Calculated properties

With r2SCAN+SOC, we obtain for TiNb₁₁ in Cmmm (-3% [100] uniaxial strain, lateral dimensions fixed) a DOS near EF (about ±0.4 eV) of 1.362 states/eV per atom.
With r2SCAN+rVV10, we obtain for WSn₄S₈Se₂ in P3m1 a DOS near EF (about ±0.4 eV) of 0.143 states/eV per atom.
Calculations on MnCdZn2 in I4/mmm with HSE yield a DOS near EF (about ±0.4 eV) of 0.292 states/eV per atom and a maximum spin magnetic moment on a single atom of 4.203 μB.
With r²SCAN, we obtain for IrCo6Pt5 in Cmmm a DOS near EF (about ±0.4 eV) of 0.836 states/eV per atom, a near-EF spin polarization of -57.42 % and a maximum spin magnetic moment on a single atom of 2.191 μB.
With r2SCAN+D3(BJ), we obtain for ZnS₂C₂Se₆F₆ in R3̄ (pressurized to 4 GPa) a DOS near EF (about ±0.4 eV) of 0.081 states/eV per atom.
With BEEF-vdW, we obtain for B7N5P2 in R3m (-0.75% biaxial strain in the (11-20) plane) a DOS near EF (about ±0.4 eV) of 0.048 states/eV per atom.
With r²SCAN, we obtain for Ta₆NbWC₄N₄ in Fmm2 a DOS near EF (about ±0.4 eV) of 0.426 states/eV per atom.
With TM, we obtain for Hf₂STe₃ in C2/m a DOS near EF (about ±0.4 eV) of 0.215 states/eV per atom.
With r²SCAN, we obtain for V2Ta4C3N3 in P3m1 (on the lattice of V2W4C3N3) a DOS near EF (about ±0.4 eV) of 0.529 states/eV per atom, an arithmetic mean of the Voigt and Reuss shear moduli of 213.8 GPa, an isotropic Young's modulus in the Voigt–Reuss–Hill (VRH) scheme of 544.1 GPa, a c11 of 690.5 GPa, a c12 of 276.2 GPa and a c13 of 185.7 GPa.
Calculations on Sc₃SiSe₂ in C2/c with GGA-PBEsol yield a DOS near EF (about ±0.4 eV) of 0.335 states/eV per atom.
Calculations on Al₃B₃N₄P₂ in P3m1 with LDA yield a DOS near EF (about ±0.4 eV) of 0.095 states/eV per atom.
With AM05, we obtain for In₅BP₆ in C2/m (pressurized to 20 GPa) a DOS near EF (about ±0.4 eV) of 0.340 states/eV per atom.